Formula & Space group & Case & Method & Remark & Result \\
\hline
trigonal lanthanum gadolinium oxide (La5GdO8) & P3m1 & (01-13) facet & r2SCAN & may be polar & E_surf 0.72 J/m² \\
half-Heusler ZrCoAs & - & - & the relaxation of a second structure type (r²SCAN) & - & change in DFT band gap on transformation to the ZrBeSi-type structure -1.37 eV; volume change on transformation to the ZrBeSi-type structure -2.7 % \\
monoclinic IrI2Br2 & C2/m & - & r²SCAN+rVV10 & - & V/N 34.5 A^3/atom \\
orthorhombic strontium ruthenium oxide (Sr2RuO5) & Pnma & - & r2SCAN & - & calculated minimum vertical gap between the valence and conduction bands 1.13 eV \\
LiCr4Se5 & I4/m & (310) surface & r²SCAN+rVV10 & - & work function φ 4.36 eV \\
monoclinic potassium copper oxide (K2Cu3O4) & C2/m & - & r²SCANh & - & calculated bandgap energy 2.01 eV \\
tetragonal Ba3O2(O2) & I4/mmm & - & r2SCAN & - & magnetic moment 0.00 μ_B/atom \\
orthorhombic calcium nickel silicide (CaNi4Si) & Pnma & no spin & r2SCAN & - & V/N 14.1 A^3/atom \\
FeAg & P4/mmm & - & r2SCAN & - & shear modulus μ 48 GPa; Young modulus 127 GPa \\
cubic Nb7Sb8Te6 & Im-3m & - & r2SCAN & the magnetic order is undecided & maximum local magnetic moment 0.21 Bohr magnetons; saturation magnetization 0.01 T; magnitude of the spin polarization at the Fermi level 14 %; min(E_non-FM) − EFM 3 meV per magnetic atom \\
hexagonal Ac2O2Se & P63/mmc & - & r²SCAN+rVV10 & - & crystallographic density Dx 8.18 g/cm3; formation energy ΔEcp relative to the most competing phases 25 meV/atom; cohesive energy (E_coh) 6.60 eV per atom \\
hexagonal gallium aluminum oxide (GaAlO3) & P63/mmc & - & r2SCAN & - & crystallographic density Dx 5.06 g/cm3; cohesive energy (E_coh) 5.64 eV per atom \\
cubic Fe-Ru-Al compound FeRuAl2 & Fm-3m & - & r2SCAN & - & V/N 12.9 A^3/atom \\
tetragonal Ti-Fe compound TiFe2 & I4/mmm & j: 0.0, double counting: fixed, bands: pbesol, kelvin: 600 & PBEsol+DMFT at 600 K with J = 0 eV and a fixed double counting & - & percentage of magnetic-ion-derived states at the poorer edge of the DMFT gap Eg, reported as 0 if Eg is zero or set by a wide band 0.00 % \\
tetragonal copper nickel tungsten oxide (Cu2NiWO5) & P4/nmm & - & r²SCAN+U & - & E_form -1.19 eV per atom \\
tetragonal cesium lithium arsenide (CsLi2As) & I41/amd & - & r2SCAN & - & E_form -0.56 eV per atom \\